Simulation summary

When a C atom (bonded to H and 2 C, and to Ru of the surface; one of 3 alike) of intact adsorbed pyridine on RuAl(110) (clean surface) (surface coverage 1.00 nm⁻²) is calculated with RPBE ΔSCF on r2SCAN+rVV10 geometries (remark: not checked against measurements), the core-level C 1s binding-energy shift (relative to C bonded to H and 2 C in gaseous pyridine, 1.39 and 1.39 Å from its heavy neighbours, after adding the adsorbate-free surface's work function) is -2.13 eV.
When 4H-SiC (P63mc) doped with nitrogen to 1.3×10²¹ cm⁻³ (2.78% of the silicon sites) (periodic supercell, dopant charge state q = 0, k site next to 4 C, undoped r2SCAN cell parameters, site point group C_s, SOC not included) is calculated with HSE06 on r2SCAN geometries (remark: not checked against measurements; another form is close in energy, and other methods may prefer it; one dopant per cell can't show mixed charge states), the free carriers per dopant in the host bands is 0.00.
When gaseous RhCp(NCMe) (name: (acetonitrile)(cyclopentadienyl)rhodium) is calculated with ωB97M-V//ωB97X-D3(BJ) (remark: not checked against measurements; spin-contaminated), the adiabatic EA is 0.31 eV and the vertical detachment energy of the anion is 1.27 eV.
We ran ωB97M-V//ωB97X-D3(BJ) on the gas-phase dissociation TaCl4(NEtMe)⁺ → TaCl3(NEtMe) + Cl⁺ (remark: not checked against measurements; the ion is at best metastable) and found that its reaction energy for dissociation at 0 K is 8.26 eV.
When monoclinic (P21/c) HfO2 with Ca on 3.12% of the cation sites and compensating vacancies on 1.56% of the O sites (stress-free, one quasi-random Hf31CaO63 cell) is calculated with HSE06 (remark: not checked against measurements), the computed E_gap (counting any defect levels) is 5.48 eV.
We ran r²SCAN on an O atom (bonded to 2 In, 1 Ga and 1 Zn; 3.20 Å from the defect) at interstitial H (charge +1; as a hydroxyl; nearest metals Zn at 2.5 Å, In at 2.6 Å, Zn at 2.6 Å, In at 2.8 Å and In at 3.0 Å) in amorphous InGaZnO4 of low density (4.75 g/cm³) (remark: such values missed their lab check; a learned potential made the glass) and found that its nuclear quadrupole coupling constant C_Q of ¹⁷O is -1.69 MHz and its asymmetry parameter of the nuclear quadrupole interaction is 0.84.
When Cl adatom on free-standing phosphorene is calculated with rev-vdW-DF2 (remark: such values missed their lab check), the (+/0) thermodynamic transition level above the valence band edge is -0.20 eV, the (+/0) thermodynamic transition level below the conduction band edge is 0.98 eV, the Fermi-level position of the +1/0 charge-state transition, with the vacuum level as zero is -5.35 eV, the (0/-) thermodynamic transition level above the valence band edge is 0.68 eV, the (0/-) thermodynamic transition level below the conduction band edge is 0.11 eV and the Fermi-level position of the 0/-1 charge-state transition, with the vacuum level as zero is -4.48 eV.
When gaseous SI (name: sulfur monoiodide) is calculated with ωB97M-V//ωB97X-D3(BJ), the adiabatic ionization energy is 9.06 eV.